Q: What does GGA-PBEsol give for the (110) face of TaAl intermetallic in P4/mmm (9.9-Å-thick slab)?
A: The electron work function is 4.2 eV.

Task: estimate the LDA result for the (100) face of Cr3Fe2 intermetallic in C2/m (17.1-Å-thick slab).
Answer: average nearest-neighbor distance 2.293 angstrom, geometric slab thickness excluding atomic radii 15.50 angstrom and minimum nearest-neighbour distance 2.143 angstrom

When InN (wurtzite, P63mc) is measured, the bulk modulus is 125.5 GPa (fitted with unusually high pressure derivative 12.7, angle-dispersive X-ray diffraction).
Q: What does GGA-PBEsol give for indium nitride (InN) in F-43m?
A: The bulk modulus B is 137 GPa.

Task: estimate the GGA-PBEsol result for SnGeSi2O8 in Cmm2.
Answer: average high-frequency dielectric constant 3.991 and directionally averaged long-wavelength refractive index 1.998